DFT results

GaN (gallium nitride) by r2SCAN, without spin-orbit coupling, over all directions → CBM effective mass 0.19 m0 [experiment: electron mass = 0.2 m_e (wurtzite, at band edge)]
K2Zn5As4 (potassium zinc arsenide) (#63) by HSE06 with spin-orbit coupling where it matters, over all directions → CBM effective mass 0.18 m0
Bi2TiO5 (bismuth titanium oxide) (#36) by r2SCAN, without spin-orbit coupling, over all directions → CBM effective mass 0.59 m0
WAs14O24 (#1) by r2SCAN → CBM effective mass 6.57 m0
thortveitite-type In2Ge2O7 by r2SCAN, without spin-orbit coupling, over all directions → CBM effective mass 0.27 m0
InGaO3 II by r2SCAN+rVV10, without spin-orbit coupling, over all directions → CBM effective mass 0.23 m0
Ag2ZnGeS4 (I-42m) by r2SCAN+rVV10, without spin-orbit coupling, over all directions → CBM effective mass 0.20 m0
CdIn4I6 (cadmium indium iodide) (#128) by HSE06 with spin-orbit coupling where it matters, over all directions → CBM effective mass 0.33 m0